| compound | space group | system | functional | remark | result | experiment |
|---|---|---|---|---|---|---|
| Al<sub>2</sub>ZrSi | No. 119 | - | TPSS | - | formation energy -0.5 eV/atom | - |
| PtZrS<sub>2</sub>Te<sub>2</sub> | No. 156 | - | rev-vdW-DF2 | - | shear modulus (Hill average) 16.29 GPa; Young's modulus (Hill average) 41.71 GPa; elastic constant C11 88.97 GPa; elastic constant C12 30.02 GPa; elastic constant C13 13.16 GPa; elastic constant C33 33.43 GPa | - |
| thallous selenide | No. 164 | - | DFT-r2SCAN | - | density 8.113 g/cm³; mean distance to the nearest neighbour 3.051 Å; lattice constant a 4.453 Å; lattice constant c 5.812 Å; mean distance from the Tl site to its 6 nearest neighbours 3.329 Å | Tl2Se (phase not stated): density 9.05 g/cm³ (298 K) |
| WZrHf<sub>2</sub>N<sub>4</sub> | No. 25 | - | DFT-r2SCAN | - | phonon-limited resistivity at 300 K 48 μΩ cm | - |
| RhAlF<sub>6</sub> | No. 148 | uniaxial [1-100] strain of -1.5% | MACE-MPA-0+D3(BJ) (machine-learned potential) | - | energy relative to the unstrained cell 0.481 meV/atom; uniaxial stress, positive in tension -0.905 GPa | - |
| AlCdIr<sub>2</sub> | No. 123 | - | BLYP | - | lowest optical phonon at the zone centre (negative if imaginary) 73.29 cm⁻¹ | - |
| Pt<sub>2</sub>Nb<sub>3</sub>Ti<sub>3</sub> | No. 25 | - | DFT-PBEsol | - | volume 16 Å³/atom | - |
| YHfNi | P4/nmm | - | DFT-PBEsol | - | elastic constant C33 152.0 GPa; elastic constant C44 28.85 GPa; Drude plasma energy (mean over directions) 3.395 eV; Drude plasma energy (in the basal plane) 3.611 eV; Drude plasma energy (along c) 2.915 eV; resistivity times mean free path, ρλ (mean over directions) 13.32 10⁻¹⁶ Ω m² | - |
| SiIn | No. 38 | - | DFT-PBEsol | doubtful | density of states within about 0.2 eV of the Fermi level 0.411 states/eV per atom | - |
| Cd<sub>2</sub>MgSeTe<sub>2</sub> | No. 44 | - | DFT-r2SCAN | - | volume 32 Å³/atom | - |
| chalcopyrite cadmium germanium diphosphide | No. 122 | - | PET-OMat-S (machine-learned potential) | without LO-TO splitting | highest zone-center phonon frequency 364 cm-1 | - |
| LuCsTe<sub>2</sub> | No. 166 | - | DFT-r2SCAN | - | mean electron effective mass 0.43 m_e | - |